formula & symmetry & theory & result \\
\hline
BaRh2Ga & R-3m & r2SCAN & free-carrier plasma frequency 3.78 eV; √⟨v_F²⟩ 4.05 ×10⁵ m/s; ρ·λ 16.6 ×10⁻¹⁶ Ω m²; ħω_p,min 1.70 eV; Drude plasma energy (maximum over directions) 4.47 eV; resistivity–mean free path product along the best axis 12.0 ×10⁻¹⁶ Ω m² \\
hexagonal Rb$_{3}$SeTe & No. 174 & r2SCAN+rVV10 & convex hull distance ΔE$_{hull}$ 2 meV/atom; atomization energy per atom 2.72 eV atom⁻¹; ρ$_{calc}$ 3.72 g/cm³; formation energy per atom including spin-orbit coupling -1.177 eV atom⁻¹ \\
orthorhombic GaKO$_{4}$Sr$_{2}$ & No. 63 & r2SCAN & electron effective mass along [100] 0.34 m_e; m$_{e}$*[001] 0.45 m_e; electron effective mass along the b axis 0.57 m_e \\
triclinic C$_{9}$H$_{15}$NOS & No. 2 & HSE06 & calculated band gap E$_{g}$ 4.56 eV \\
orthorhombic BaCsMnO$_{4}$ & No. 62 & r2SCAN+U & total magnetic moment per atom 0.29 μB/atom \\
orthorhombic O$_{3}$PuSc & No. 62 & r2SCAN+U & ΔH$_{f}$ -3.73 eV atom⁻¹ \\
BaAg2F6 & P-31m & r2SCAN & slope of ln(magnetic moment) vs. ln(volume) 0.01; bulk modulus 43.9 GPa \\
trigonal AuPt$_{2}$Sr$_{6}$ & No. 162 & r2SCAN & elastic shear modulus 12.4 GPa; tensile modulus 32.4 GPa; ν 0.31; ρ$_{calc}$ 5.28 g/cm³; bulk modulus 27.9 GPa; elastic anisotropy (universal index) 0.03 \\
tetragonal Nb$_{4}$PtTa$_{4}$ & No. 139 & r2SCAN & tantalum 5d density of states at the Fermi energy per eV per tantalum atom 0.62; niobium 4d density of states at the Fermi energy per eV per niobium atom 0.70; platinum 5d density of states at the Fermi energy per eV per platinum atom 0.15 \\
trigonal Ga$_{2}$LaPt$_{2}$Y & No. 164 & r2SCAN & optical absorption per unit volume of a small spherical particle in water between 400 and 700 nm 23 μm²/μm³; optical absorption per unit volume of a small spherical particle in water between 700 and 1350 nm 6.5 μm²/μm³ \\
monoclinic CaSe$_{4}$Sn$_{3}$ & No. 6 & r2SCAN+rVV10 & ΔH$_{f}$ -0.90 eV atom⁻¹ \\
tetragonal In$_{3}$Y$_{5}$ & No. 140 & r2SCAN & free-carrier plasma frequency 2.07 eV; √⟨v_F²⟩ 2.94 ×10⁵ m/s; ρ·λ 39.1 ×10⁻¹⁶ Ω m²; ħω_p,min 1.41 eV; Drude plasma energy (maximum over directions) 2.97 eV; resistivity–mean free path product along the best axis 21.9 ×10⁻¹⁶ Ω m² \\